Simulation summary

When the reaction O-[C3H9Si]* + HfCl4 → O-HfCl3* + [C3H9Si]Cl at a full inhibitor layer of (dimethylamino)trimethylsilane (bound by SiMe3(NMe2) + H* → SiC3H9* + C2H7N; 3.3 per nm²) on OH/H-terminated Si$_{0.5}$Ge$_{0.5}$(100) (Si-OH and Ge-H on every dimer, alternating from side to side along the row) (1.22 nm² surface unit cell, gas-phase pressure of 10 Pa) is calculated with transition-state theory on ωB97M-V//r2SCAN+rVV10 (remark: not checked against measurements; a higher saddle may lie on the way; one random arrangement of the alloy; with estimated vibrations), the lg(r$_{net}$ / s⁻¹) per site, competing pathways excluded, T = 150 °C is -25.2, the lg(r$_{net}$ / s⁻¹) per site, competing pathways excluded, T = 250 °C is -20.5 and the lg(r$_{net}$ / s⁻¹) per site, competing pathways excluded, T = 350 °C is -17.3.
When H2O adsorbed on a full inhibitor layer of trimethoxy(phenyl)silane (bound by SiPh(OMe)3 + H* → SiC8H11O2* + CH4O; 2.5 per nm²) on amorphous HfO$_2$ surface with an OH density of 6.7 nm⁻² (1.19 nm² supercell) is calculated with r2SCAN+rVV10 (remark: one patch of a glass that a learned potential made), the Δμ$_z$ of the cell on adsorption, with z along the outward normal and positive meaning positive end outward is 0.11 e Å, the ΔE$_{ZPE}$ of adsorption is 0.12 eV and the entropy change on adsorption (harmonic approximation, 250 °C, 1 bar) is -153 J/(mol K).
When bis(ethylcyclopentadienyl)ruthenium adsorbed on a full inhibitor layer of butanethiol (bound by BuSH + OH* → C4H9S* + H2O; 5.8 per nm²), less one molecule per cell, on hydroxylated hexagonal La2O3(0001), with 10.0 OH per nm² (1.20 nm² cell, gas at 10 Pa) is calculated with transition-state theory on r2SCAN+rVV10 (remark: not checked against measurements; the slab has a lower form; the surface has many forms, and lower ones may exist; with estimated vibrations), the log10 of the equilibrium fractional coverage by the intact molecule at 250 °C, ignoring reactions is -7.5.
When the reaction [C4H9S]* + MoCl5 → Cl* + [C4H9S]MoCl4 at a full inhibitor layer of butanethiol (bound by BuSH → C4H9S* + ½ H2; 6.1 per nm²), less one molecule per cell, on bare W(110) (1.48 nm² cell) is calculated with optB88-vdW//r2SCAN+rVV10 (remark: not checked against measurements; the reference layer relaxed to a lower form), the reaction energy from the separated reactants to the separated products is 0.08 eV.
When the reaction HfCp2Me2 → C12H15Hf* + H* (by C-H scission; HfCp2Me2 = bis(cyclopentadienyl)dimethylhafnium) at a full inhibitor layer of bis(dimethylamino)dimethylsilane (bound by SiMe2(NMe2)2 → SiC6H17N2* + ½ H2; 1.9 per nm²) on Ru(0001) (clean surface) (1.57 nm² supercell) is calculated with optB88-vdW//r2SCAN+rVV10 (remark: not checked against measurements; an unconfirmed saddle; the inhibitors move aside, over an unknown barrier), the E$_{TS}$ − E(separated reactants) is 1.13 eV, the activation energy from the adsorbed state is 1.94 eV and the transition-state destabilization by the inhibitor (positive if raised), inhibited minus uninhibited surface at their respective best sites is 2.09 eV.
We ran transition-state theory on r2SCAN+rVV10 on the reaction C3H4F3S* → C3H4F3* + S* at a full inhibitor layer of CF3C2H4SH (bound by CF3C2H4SH → C3H4SF3* + ½ H2; 6.1 per nm²) on Cu(111) (clean surface) (1.48 nm² supercell) (remark: this method missed its lab check on layers' densities and losses; a structure isn't fully relaxed; with estimated vibrations) and found that its Arrhenius activation energy of the forward reaction at 250 °C is 1.51 eV, its log10 A$_{fwd}$ (pre-exponential in s⁻¹, T = 250 °C) is 13.0, its log10 k$_{fwd}$ (k$_{fwd}$ in s⁻¹) at 250 °C is -1.5 and its log10 of the forward rate per site in s⁻¹ at 250 °C, ignoring the reverse reaction is -1.5.
When bis(ethylcyclopentadienyl)ruthenium adsorbed on a full inhibitor layer of butanoic acid (bound by nPrCOOH → C4H7O2* + ½ H2; 5.6 per nm²), less one molecule per cell, on TiN (100), bare (1.78 nm² supercell) is calculated with rev-vdW-DF2//r2SCAN+rVV10 (remark: not checked against measurements), the non-dissociative adsorption energy (negative if bound) is -0.63 eV.
We ran r2SCAN+rVV10 on the reaction Si(nPr)(OMe)3 → C6H15O3Si* + H* (by C-H scission, with the H going to the surface's N; Si(nPr)(OMe)3 = trimethoxy(propyl)silane) on clean distorted cubic-phase TaN(100) (1.54 nm² supercell) (remark: the ideal slab's distortion is peculiar to this cell) and found that its newly formed H-N bond length in the product is 1.03 Å.
When the reaction [C2H5O]* + MoCl5 → Cl* + [C2H5O]MoCl4 at a full inhibitor layer of ethanol (bound by EtOH + OH* → C2H5O* + H2O; 4.7 per nm²), less one molecule per cell, on amorphous Ta$_2$O$_5$ surface with an OH density of 4.7 nm⁻² (1.27 nm² surface unit cell, gas-phase pressure of 10 Pa) is calculated with transition-state theory on rev-vdW-DF2//r2SCAN+rVV10 (remark: not checked against measurements; from a constrained structure, not a true saddle; one patch of a glass that a learned potential made; the slab has a lower form; the top may be a constrained point on the way into the layer; with estimated vibrations), the Arrhenius E$_a$ of the reaction from the adsorbed state at 400 °C is 0.79 eV and the log10 of the rate constant from the adsorbed state in s⁻¹ at 400 °C is 6.0.
When bis(ethylcyclopentadienyl)ruthenium adsorbed on a full inhibitor layer of 3-hexyne (bound by hexyne + H* → C6H11*; 2.7 per nm²) on model native oxide of Mo: a-MoO$_3$, 4.1 OH nm⁻² (1.46 nm² supercell) is calculated with r2SCAN+rVV10 (remark: one patch of a glass that a learned potential made), the shortest Ru–H distance between the molecule and an inhibitor (Ru in the molecule, H in the inhibitor) is 3.08 Å, the h(Ru) of the precursor above the uppermost heavy atom of the unperturbed layer is 0.7 Å and the Q$_{Bader}$(adsorbate) is 0.02 e.
When the reaction HfCp(NMe2)3 → Hf(C5H5)(NMe2)2* + NMe2* (HfCp(NMe2)3 = (cyclopentadienyl)tris(dimethylamido)hafnium) on NiAl (110), bare (0.92 nm² supercell) is calculated with r2SCAN+rVV10 (remark: this method missed its lab check on barriers; crowded by its periodic images; the saddle may be that of another motion), the activation energy from the adsorbed state is 0.58 eV and the E$_{TS}$ − E(separated reactants) is -0.88 eV.
We ran r2SCAN+rVV10 on H2 adsorbed on amorphous TiO$_2$ at an OH density of 4.1 nm⁻², with the O-Ru(C$_5$H$_5$)(CO)$_2$* product of RuCpEt(CO)2 + O-H* → O-Ru(C$_5$H$_5$)(CO)$_2$* + C$_2$H$_6$ (1.46 nm² supercell) (remark: one patch of a glass that a learned potential made) and found that its Δμ$_z$ of the cell on adsorption, with z along the outward normal and positive meaning positive end outward is -0.03 e Å, its ΔE$_{ZPE}$ of adsorption is 0.06 eV and its entropy change on adsorption (harmonic approximation, 250 °C, 1 bar) is -80 J/(mol K).
When the reaction O-H* + HfCl4 → O-HfCl3* + HCl at a full inhibitor layer of (dimethylamino)trimethylsilane (bound by SiMe3(NMe2) → SiC3H9* + C2H6N*; 0.7 per nm²) on amorphous SiO$_2$ after drying, with exposed, strained Si and a free OH coverage of 1.4 per nm² (1.45 nm² surface unit cell, gas-phase pressure of 10 Pa) is calculated with transition-state theory on optB88-vdW//r2SCAN+rVV10 (remark: not checked against measurements; one patch of a glass that a learned potential made; the slab has a lower form; with estimated vibrations), the lg(r$_{net}$ / s⁻¹) per site, competing pathways excluded, T = 150 °C is 4.1, the lg(r$_{net}$ / s⁻¹) per site, competing pathways excluded, T = 250 °C is 3.9 and the lg(r$_{net}$ / s⁻¹) per site, competing pathways excluded, T = 350 °C is 3.4.
We ran optB88-vdW//r2SCAN+rVV10 on the reaction N-H* + Ru(tmm)(CO)3 → N-Ru(CO)3(tmm·H)* (Ru(tmm)(CO)3 = tricarbonyl(trimethylenemethane)ruthenium) on Si(100)-2×1 fully covered by H–Si–Si–NH$_2$ dimers with the same orientation along the row (1.18 nm² supercell) (remark: not checked against measurements) and found that its energy change of reaction from isolated reactants to adsorbed products is -0.15 eV.
We ran transition-state theory on r2SCAN+rVV10 on the reaction N-H* + Ru(EtCp)2 → N-Ru(EtCp)* + EtCpH (Ru(EtCp)2 = bis(ethylcyclopentadienyl)ruthenium) on non-crystalline Si$_3$N$_4$ with areal densities of 4.3 F and 4.3 NH per square nanometre (1.16 nm² surface unit cell, gas-phase pressure of 10 Pa) (remark: this method missed its lab check on sticking probabilities; crowded by its periodic images; its edge-sharing tetrahedra may be unusually reactive; one patch of a glass that a learned potential made; the slab has a lower form) and found that its Arrhenius E$_a$ of the reaction from the adsorbed state at 250 °C is 2.42 eV, its log10 of the pre-exponential factor for the reaction from the adsorbed state in s⁻¹ at 250 °C is 12.9, its log10 of the rate constant from the adsorbed state in s⁻¹ at 250 °C is -10.4 and its log10 of the forward rate per site in s⁻¹ at 250 °C, ignoring the reverse reaction is -16.3.
We ran transition-state theory on optB88-vdW//r2SCAN+rVV10 on the reaction Mo(CO)6 → Mo(CO)6* (between the inhibitors) at a full inhibitor layer of pyridine (bound by pyridine → C5H4N* + ½ H2; 4.6 per nm²), less one molecule per cell, on Mo(110) (clean surface) (1.54 nm² surface unit cell, gas-phase pressure of 10 Pa) (remark: not checked against measurements; from a constrained structure, not a true saddle; other bonds change too; the top may be a constrained point on the way into the layer; with estimated vibrations) and found that its lg(r$_{net}$ / s⁻¹) per site, competing pathways excluded, T = 150 °C is 0.5 and its lg(r$_{net}$ / s⁻¹) per site, competing pathways excluded, T = 250 °C is -0.3.